Crystal & Symmetry & System & Functional & Remark & Result \\
\hline
m-HfO$_{2}$ & - & point defect Pd$_\text{Hf}$, overall spin moment 1 μB when the defect charge is -1, 0 μB when it is -2, metastable arrangement when it is -1 & HSE06 & such values missed their lab check & relaxation energy (charge -1, from the geometry of charge -2) 1.00 eV; Huang Rhys factor (charge -1, from the geometry of charge -2) 46; effective phonon energy (charge -1, along the -1/-2 configuration coordinate) 17 meV; relaxation energy (charge -2, from the geometry of charge -1) 1.70 eV; Huang Rhys factor (charge -2, from the geometry of charge -1) 68; effective phonon energy (charge -2, along the -1/-2 configuration coordinate) 22 meV \\
ZnGaInO$_{4}$ & P2/m & N$_\text{O}$-V$_\text{O}$ pair, ordered-cation model, one O site coordinated by 2 Ga and 2 Zn at 2.03 Å on average, another O site by 3 In and 1 Zn at 2.12 Å on average, total magnetization 0 μB (q = +3) and 1 μB (q = +2) & HSE06 & one charge is never the lowest (negative U); a lower electronic state was found; the pair isn't bound at some charges; an unsure charge correction; from an extrapolated curve; such values missed their lab check & relaxation energy (charge +2, from the geometry of charge +3) 5.31 eV \\
α-quartz SiO$_{2}$ & P3$_{2}$21 & Sn$_\text{Si}$-V$_\text{O}$ pair, total magnetization (μB): 0 for q = 0, 1 for q = -1 & HSE06 & such values missed their lab check & relaxation energy (charge 0, from the geometry of charge -1) 1.67 eV; Huang Rhys factor (charge 0, from the geometry of charge -1) 74; effective phonon energy (charge 0, along the 0/-1 configuration coordinate) 19 meV; relaxation energy (charge -1, from the geometry of charge 0) 1.71 eV; Huang Rhys factor (charge -1, from the geometry of charge 0) 67; effective phonon energy (charge -1, along the 0/-1 configuration coordinate) 21 meV \\
diamond cubic Si & - & point defect Al$_\text{i}$, total magnetization (μB): 1 for q = +2, 0 for q = +1 & HISS & such values missed their lab check & relaxation energy (charge +2, from the geometry of charge +1) 0.01 eV; Huang Rhys factor (charge +2, from the geometry of charge +1) 0.31; effective phonon energy (charge +2, along the +2/+1 configuration coordinate) 35 meV; relaxation energy (charge +1, from the geometry of charge +2) 0.01 eV; Huang Rhys factor (charge +1, from the geometry of charge +2) 0.30; effective phonon energy (charge +1, along the +2/+1 configuration coordinate) 35 meV \\
4H-SiC & - & point defect Se$_\text{C}$, hexagonal C site, spin moment 0 μB in charge state +2 and 1 μB in charge state +1 & r2SCAN & from an extrapolated curve; such values missed their lab check & relaxation energy (charge +1, from the geometry of charge +2) 0.42 eV; Huang Rhys factor (charge +1, from the geometry of charge +2) 9.2 \\
beta-Si$_{3}$N$_{4}$ & P6$_{3}$/m & point defect Sc$_\text{Si}$, total magnetization (μB): 1 for q = 0, 0 for q = -1 & r2SCAN & from an extrapolated curve; such values missed their lab check & relaxation energy (charge 0, from the geometry of charge -1) 0.41 eV; Huang Rhys factor (charge 0, from the geometry of charge -1) 6.5 \\
wurtzite GaN & P63mc & Si on N's site, net spin 0 μB at charge +3 and 1 μB at charge +2 & DD-r2SCAN & it has rearranged away from the named sites; one charge is never the lowest (negative U); the same atoms are lower as another defect; such values missed their lab check & relaxation energy (charge +3, from the geometry of charge +2) 0.64 eV; Huang Rhys factor (charge +3, from the geometry of charge +2) 23; effective phonon energy (charge +3, along the +3/+2 configuration coordinate) 23 meV; relaxation energy (charge +2, from the geometry of charge +3) 0.66 eV; Huang Rhys factor (charge +2, from the geometry of charge +3) 24; effective phonon energy (charge +2, along the +3/+2 configuration coordinate) 23 meV \\